DFT results

Sb₂Si₃O₉ [#176] was studied in r²SCAN+D4 (remark: without LO-TO splitting), where its highest zone-center phonon frequency equals 1087 cm⁻¹.
DyGa₃ [#166] was studied in r²SCAN, where its mean energy of a set of vacancies equals 0.94 eV.
The (001) face of Zr₂ZnN [#63] was studied in r²SCAN, where its work function equals 3.4 eV.
Within HSEsol, Ag4Zn7In4GeTe16 [I-4] is found to have a net magnetic moment of 0.0 μB per atom.
SrAg₂SiSe₄ [#121] was studied in r²SCAN+rVV10, where its volume equals 25 Å³ per atom.
Within r²SCANh, MgHg8Zn7O16 [R-3m] is found to have a volume of 13 Å³ per atom.
MnRhBi₃ [#65] was studied in r²SCAN+rVV10, where its formation energy equals -0.2 eV per atom.
Within r²SCAN0, AgMg₁₅Si₈O₃₂ [#12] is found to have a volume of 9 Å³ per atom.
Ge₂AsTe₃ [#71] was studied in r²SCAN+rVV10, where its shear modulus equals 22 GPa and its Young's modulus equals 60 GPa.
tin(II) metaphosphate [#61] was studied in HSE, where its theoretical least direct gap equals 4.87 eV.
Within r²SCAN, neutral v_{Ir} in MnIr₄ [#87] is found to have a change of the net moment by a vacancy of 0.31 μB.
The (010) face of Zn₃TeSe₂ [#9] was studied in r²SCAN+rVV10, where its semilocal electron affinity equals 3.86 eV and its semilocal ionisation energy equals 5.66 eV.